Formula & System & Theory & Remark & Equilibrium trap charge state with EF at Ev of a-InGa3Zn2O8 [e] & q at EF = E_CBM of amorphous InGa3Zn2O8 [e] \\
\hline
V_O with 2 added H near the a-HfO2/a-InGa3Zn2O8 interface & 0.7 Å from interface 1 on the amorphous InGa3Zn2O8 side & TASK & one site in one model; shallow levels aren't counted; the passivant doesn't stay bonded at the defect; includes a wider rearrangement of the stack & 4 & 2 \\
interstitial oxygen near the interface between amorphous Al2O3 and the underlying amorphous InGa3Zn2O8 & d = 5.8 Å from interface 1 into the a-InGa3Zn2O8, bonded to 1 O (charge +2), bonded to 1 Ga, 2 In and 1 Zn (charge -2) & HSE & one site in one model; shallow levels aren't counted; the defect moves or rebonds away from this site; its depth differs with its charge & 2 & -2 \\